C19H13ClO2 in P2_1, No. 4 was studied in r2SCAN+rVV10, where its shortest C–H distance equals 1.08 Å, its shortest C–O distance equals 1.22 Å, its C–C nearest-neighbor distance equals 1.37 Å and its shortest C–Cl distance equals 1.74 Å.
Within r2SCAN, Mo5Ta6Zn in Immm, No. 71 is found to have a shortest Ta–Mo distance of 2.74 Å and a shortest Ta–Zn distance of 2.81 Å.
C3CoN3Ra3 in P6_3/m, No. 176 was studied in r2SCAN, where its shortest C–N distance equals 1.24 Å, its shortest Co–C distance equals 1.75 Å and its shortest Ra–N distance equals 2.86 Å.
Within r2SCAN, Cu2DySi2 in I4/mmm, No. 139 is found to have a Si–Si nearest-neighbor distance of 2.34 Å, a shortest Cu–Si distance of 2.37 Å and a shortest Dy–Si distance of 3.03 Å.
Within r2SCAN, AuPtZn2 in P4/mmm, No. 123 is found to have a shortest Pt–Zn distance of 2.65 Å and a shortest Au–Zn distance of 2.79 Å.
AgCu2Mg8 in C2/m, No. 12 was studied in r2SCAN, where its Cu–Cu nearest-neighbor distance equals 2.44 Å, its shortest Mg–Cu distance equals 2.67 Å and its shortest Mg–Ag distance equals 2.93 Å.
Within r2SCAN, Ga2O6SnSr in R-3, No. 148 is found to have a shortest Ga–O distance of 1.94 Å, a shortest Sn–O distance of 2.07 Å and a shortest Sr–O distance of 2.54 Å.
Within r2SCAN+rVV10, La2PSn in Cmcm, No. 63 is found to have a shortest La–P distance of 2.87 Å and a Sn–Sn nearest-neighbor distance of 2.97 Å.